First-principles data

Q: What does r²SCAN give for O6 Ru1 Sr1 V1 [P3]?
A: The ratio of bulk modulus to shear modulus is 2.34, the longitudinal sound velocity v$_{L}$ is 5.88 km/s, the transverse speed of sound is 3.07 km/s, the average sound velocity is 3.43 km/s, the θ$_{D}$ is 431 K and the lower limit of lattice thermal conductivity is 1.2 W/(m·K).

Task: estimate the r²SCAN result for ScMg2Ni [I4/mmm] (remark: metallic, and in good metals electrons carry most of the heat).
Answer: κ$_{e}$ (Wiedemann–Franz, 300 K) 41 W/(m·K), ratio of bulk modulus to shear modulus 2.18, longitudinal sound velocity v$_{L}$ 5.28 km/s, transverse speed of sound 2.82 km/s, average sound velocity 3.15 km/s, θ$_{D}$ 353 K and lower limit of lattice thermal conductivity 0.86 W/(m·K)